| Formula | Symmetry | Case | Theory | Result |
|---|---|---|---|---|
| Sc5Rh2In4 | Pbam | (010) surface, ending in half a plane of Sc over In | DFT-r2SCAN | Δz of surface Sc (positive away from the slab center) -0.18 angstrom |
| orthorhombic N₈Si₆Sr(110) slab | Imm2, orthorhombic | a half-occupied layer of Sr termination above N | DFT-r2SCAN | Δz of surface Sr (positive away from the slab center) -0.50 angstrom |
| monoclinic FeSi₂Ti₂(201̄) slab | C2/m, monoclinic | Ti termination above Si, Ti and Si | DFT-r2SCAN | Δz of surface Ti (positive away from the slab center) -0.13 angstrom |
| alpha-BaO₈P₂Zr(100) slab | - | O termination above O and P | DFT-r2SCAN | Δz of surface O (positive away from the slab center) 0.26 angstrom |
| monoclinic Ir₃NiO₆(111̄) slab | P2/m, monoclinic | O termination above 2 O | DFT-r2SCAN | Δz of surface O (positive away from the slab center) 0.06 angstrom |
| cubic N₃OY₄(110) slab | Pm3̄m, cubic | a half-occupied layer of Y₂N₂ termination above Y₂ON | DFT-r2SCAN | Δz of surface Y (positive away from the slab center) -0.17 angstrom; Δz of surface N (positive away from the slab center) -0.22 angstrom |
| monoclinic Ba₈N₇Ni₆(111̄) slab | C2/c, monoclinic | Ni (out of BaNi) termination above a half-occupied layer of Ba, Ba (out of BaNi) and N | DFT-r2SCAN | Δz of surface Ni (positive away from the slab center) -0.42 angstrom |
| Co4Ga3Al | P4/mmm | (110) surface, ending in Co4Ga3Al over Co4Ga3Al | DFT-r2SCAN | Δz of surface Co (positive away from the slab center) -0.01 angstrom; Δz of surface Ga (positive away from the slab center) 0.13 angstrom; Δz of surface Al (positive away from the slab center) -0.03 angstrom |
| tetragonal C₄Nb₄Ta(101) slab | I4/m, tetragonal | Nb termination above C and Nb | DFT-r2SCAN | Δz of surface Nb (positive away from the slab center) -0.20 angstrom |
| orthorhombic FeH₈Mg₂Na₂(110) slab | Pbam, orthorhombic | H termination above 2 Na | DFT-r2SCAN | Δz of surface H (positive away from the slab center) -0.04 angstrom |
| β-Zn2V2O7 | C2/m | (021) surface, ending in O over O | DFT-r2SCAN | Δz of surface O (positive away from the slab center) -0.12 angstrom |
| cubic MoZn₆(110) slab | Fm3̄m, cubic | a half-occupied layer of Zn termination above MoZn₂ | DFT-r2SCAN | Δz of surface Zn (positive away from the slab center) -0.14 angstrom |